Calculated properties

r²SCAN predicts that a (010) slab of Al<sub>3</sub>Tm<sub>2</sub>Si<sub>2</sub> (space group No. 12) (outermost layer Al3Tm2Si2, subsurface Al3Tm2Si2) has a surface energy of 1.38 J m⁻².
r²SCAN+rVV10 predicts that a (01-1) slab of Te<sub>2</sub>O<sub>3</sub>F<sub>2</sub> (space group No. 2) (outermost layer O, subsurface TeF) has a surface energy of 0.41 J m⁻².